DFT results

Q: What does rVV10 give for AgNCO (space group Cmcm, no. 63) ((100) plane strained biaxially by -2%)?
A: The cell volume per atom is 15.6 A^3/atom.

Task: estimate the DFT-PBEsol result for RbY₂TlTe₄ (space group P6̄m2, no. 187).
Answer: compression modulus 33 GPa

Q: What does WC give for VPt (space group Pm3̄m, no. 221) (at the lattice parameters of VRu) (remark: doubtful)?
A: The DOS within ~0.2 eV of EF is 1.699 states/eV per atom, the average band velocity magnitude at EF is 3.402 10⁵ m/s and the spin polarization ratio near the Fermi energy is 26.27 %.

Task: estimate the DFT-HSE06 result for BaTiAs₂ (space group P6₃/mmc, no. 194) (remark: without LO-TO splitting).
Answer: top zone-centre optical mode 271 cm-1

Q: What does DFT-r2SCAN give for infinite-layer CaCuO₂ (uniaxial strain ∥ [110]: +0.75%)?
A: The calculated band gap Eg is 0.00 eV.
As measured, unstrained CaCuO2 (P4/mmm) has a band gap of 1.5 eV.

Task: estimate the DFT-r2SCAN result for In₂GaTe₃ (space group P3̄m1, no. 164).
Answer: resistivity ρ at 300 K 35.4 μΩ·cm

Task: estimate the DFT-HSE06 result for Ca2DyO3 (space group P-3m1).
Answer: calculated band gap Eg 0.00 eV

Q: What does DFT (LDA) give for ordered KLiCdSe₁.₅S₀.₅ (space group C2, no. 5)?
A: The calculated band gap Eg is 1.36 eV.

Q: What does DFT-r2SCAN give for TiFeCoIn (space group F4̄3m, no. 216)?
A: The c44 is 110.2 GPa, the VRH Poisson's ratio is 0.263, the longitudinal wave speed cL in a polycrystal is 6.205 km/s, the transverse sound velocity vt of the polycrystalline aggregate is 3.518 km/s and the ΘD (elastic) is 488.3 K.

Q: What does HSEsol give for Y2Ag2Ga (space group Cmmm) (on the lattice of Y2Cu2Ga)?
A: The DOS within ~0.2 eV of EF is 0.448 states/eV per atom.

Q: What does rVV10 give for Sc₃ZnGa₂ (space group P4/mmm, no. 123) (remark: doubtful: it includes the strain energy of another functional's geometry)?
A: The ΔHf is -0.51 eV atom⁻¹.

Q: What does DFT-PBEsol give for AgCuAl₂Te₄ (space group I4̄, no. 82) ((100) plane strained biaxially by +1%) (remark: doubtful)?
A: The ε∞ (isotropic average) is 9.807 and the orientationally averaged refractive index in the long-wavelength limit is 3.132.

Task: estimate the vdW-DF3-opt1 result for Sc₃ZnN (space group P6₃/m, no. 176).
Answer: DOS within ~0.2 eV of EF 0.520 states/eV per atom

Q: What does DFT (LDA) give for YSc3In2N6 (space group P3m1) (remark: doubtful: it includes the strain energy of another functional's geometry)?
A: The ΔHf is -1.69 eV atom⁻¹.

Task: estimate the DFT-r2SCAN result for Pb7S2SeTe4 (space group R3m).
Answer: cell volume per atom 31.6 A^3/atom

Task: estimate the r²SCANh result for SrCaS2 (space group P4/mmm) (-1.5% biaxial strain in the (001) plane).
Answer: calculated band gap Eg 3.39 eV

Task: estimate the DFT-PBEsol result for Y₃GaSe₂ (space group Immm, no. 71) ((001) plane strained biaxially by +1%).
Answer: DOS within ~0.2 eV of EF 0.237 states/eV per atom, total energy per atom referenced to zero strain 2.011 meV/atom and mean biaxial stress (tension positive) 1.352 GPa

Task: estimate the DFT-HSE06 result for BeCu₂SnSeS₃ (space group P1, no. 1).
Answer: cell volume per atom 19.3 A^3/atom

Task: estimate the PBEsol on HSE06 bands + SOC result for wurtzite Si₀.₅Ge₀.₅ (space group P6₃mc, no. 186) ((0001) plane strained biaxially by +1.2%) (remark: doubtful).
Answer: directionally averaged electron mobility at 300 K 2732 cm²/Vs, average electron mobility in the strained plane at 300 K 3915 cm²/Vs, p-type carrier mobility at 300 K (orientational average) 4134 cm²/Vs, average hole mobility in the strained plane at 300 K 5226 cm²/Vs and out-of-plane hole mobility at 300 K (normal to the strain plane) 1949 cm²/Vs

Task: estimate the SevenNet-0 (machine-learned potential) result for Sc₆CoIr₃Sn₂ (space group I4mm, no. 107).
Answer: compression modulus 107 GPa

Task: estimate the PET-MAD-S 1.6 (machine-learned potential) result for Ta₂VSi₂Ge (space group Cmmm, no. 65) (remark: without LO-TO splitting).
Answer: top zone-centre optical mode 397 cm-1

Task: estimate the SevenNet-0 (machine-learned potential) result for Sr2AlBiO6 (space group I4/m).
Answer: ΔHf -2.27 eV atom⁻¹

Q: What does PET-OMAD-S (machine-learned potential) give for ordered In₀.₈Al₀.₂P (space group R3m, no. 160)?
A: The compression modulus is 69 GPa.

Q: What does PET-OMat-S (machine-learned potential) give for ordered Cd₀.₅Mg₀.₅Se₀.₂₅Te₀.₇₅ (space group Pmm2, no. 25)?
A: The lowest zone-center optical phonon frequency (negative if imaginary) is 34.07 cm-1, the Tr(κL)/3 at 300 K is 4.361 W m-1 K-1 and the mean κ_lat of the monoisotopic crystal at T = 300 K is 4.455 W m-1 K-1.

Q: What does DFT-PBEsol give for Mg₇S₂Se₃Te₂ (space group R3m, no. 160) ((0001) plane strained biaxially by -1%)?
A: The total energy per atom referenced to zero strain is 1.358 meV/atom and the mean biaxial stress (tension positive) is -0.815 GPa.

Task: estimate the DFT-r2SCAN result for Ta2CrMn2Co (space group C2/m).
Answer: DOS within ~0.4 eV of EF 1.155 states/eV per atom, shear modulus (VRH average) 106.2 GPa, Young's modulus (Voigt–Reuss–Hill average) 281.5 GPa, VRH Poisson's ratio 0.326, longitudinal wave speed cL in a polycrystal 5.732 km/s and transverse sound velocity vt of the polycrystalline aggregate 2.914 km/s

Q: What does r²SCAN+SOC give for In₄GaP₃Bi₂ (space group Imm2, no. 44) (remark: doubtful: it includes the strain energy of another functional's geometry)?
A: The ΔHf is -0.18 eV atom⁻¹.

Task: estimate the DFT-r2SCAN result for Ba2Zn4Bi3P (space group C222) (+3% biaxial strain in the (001) plane) (remark: doubtful).
Answer: DOS within ~0.2 eV of EF 0.234 states/eV per atom and total energy per atom referenced to zero strain 12.72 meV/atom

Q: What does r²SCAN+SOC give for TaTiGe2Si2 (space group C2/m)?
A: The DOS within ~0.2 eV of EF is 0.451 states/eV per atom.

Q: What does DFT-r2SCAN give for SrCa2O3 (space group Immm)?
A: The lowest zone-center optical phonon frequency (negative if imaginary) is -190.9 cm-1, the ε∞ (isotropic average) is 3.525 and the orientationally averaged refractive index in the long-wavelength limit is 1.878.

Task: estimate the r²SCAN+SOC result for Ta₂Se₃ (space group P2₁/m, no. 11) ((010) plane strained biaxially by -3%).
Answer: DOS within ~0.2 eV of EF 0.363 states/eV per atom, total energy per atom referenced to zero strain 18.77 meV/atom and mean biaxial stress (tension positive) -5.284 GPa

Q: What does DFT-PBEsol give for Ti₃TaIn₂ (space group P4/mmm, no. 123)?
A: The resistivity ρ at 300 K is 34.2 μΩ·cm.